Relaxed structures from a DFT study of the gas-phase ligand exchange SiF3CH3 + Al(CH3)3 → SiF2(CH3)2 + Al(CH3)2F

They can include metastable forms and fragments. Learned potentials proposed many of the starting structures.

The products' complex (1 Al, 4 C, 3 F, 12 H and 1 Si atoms, singlet), relaxed in ωB97X-D3(BJ):
21
pbc="F F F"
C -2.37 -0.992 -0.018
H -1.704 -1.827 -0.275
H -3.334 -1.128 -0.533
H -2.556 -1.003 1.067
Si -1.607 0.598 -0.522
F -2.549 1.81 -0.079
F 0.721 -1.274 -0.703
F -0.287 0.858 0.461
Al 1.341 -0.311 0.552
C -1.066 0.839 -2.258
H -1.937 0.818 -2.933
H -0.565 1.812 -2.374
H -0.369 0.04 -2.547
C 2.731 0.941 0.011
H 2.516 1.398 -0.97
H 3.712 0.443 -0.076
H 2.852 1.76 0.741
C 1.145 -1.073 2.334
H 1.93 -1.821 2.542
H 1.221 -0.303 3.12
H 0.175 -1.584 2.461

The reactants' complex (1 Al, 4 C, 3 F, 12 H and 1 Si atoms, singlet), relaxed in ωB97X-D3(BJ):
21
pbc="F F F"
C 0.643 0.892 -2.42
H 0.87 0.904 -3.497
H 0.556 1.93 -2.065
H 1.472 0.406 -1.886
Si -0.912 -0.007 -2.121
F -2.158 0.665 -2.821
F -1.294 -0.019 -0.549
F -0.869 -1.521 -2.564
Al -0.009 -0.219 1.203
C 0.469 1.683 1.307
H 1.119 2.021 0.482
H 1.023 1.888 2.242
H -0.42 2.338 1.325
C 1.264 -1.468 0.362
H 0.797 -2.13 -0.39
H 1.671 -2.144 1.136
H 2.132 -0.981 -0.114
C -1.378 -0.945 2.398
H -2.232 -0.257 2.524
H -0.966 -1.126 3.406
H -1.777 -1.91 2.041
